Simulation summary

compound  case  theory  remark  result
the aqueous oxidation of the Ge-H bond of Ge(GeH3)2F-H (a cluster model of germanium) by peracetic acid  3 further explicit waters, etchant at 1 mol/L, multistep oxidation  r2SCAN-D4/SMD//B3LYP-D4  this method missed its lab check; the change with temperature is unreliable; B3LYP-D4 and ωB97M-V disagree, so the saddle may be misplaced; ωB97M-V's barriers for Ge and SiGe are far above those from measured etch rates  log10 of the reaction rate per bond in 1/s from the Eyring equation at 80 °C with 1 M etchant 2.4
aqueous cleavage of the Si-Si bond of SiH2(OH)-SiH2CH3 (a cluster model of carbon-doped silicon) by water  +3 explicit H2O, pure H2O, direct, no adduct  PBE0-D3(BJ)/SMD//B3LYP-D4  this method missed its lab check; the change with temperature is unreliable  log10 of the pseudo-first-order Eyring rate constant per bond in s⁻¹ at 80 °C in pure water -7.6; log10 of the pseudo-first-order Eyring rate constant per bond in s⁻¹ at 160 °C in pure water -5.2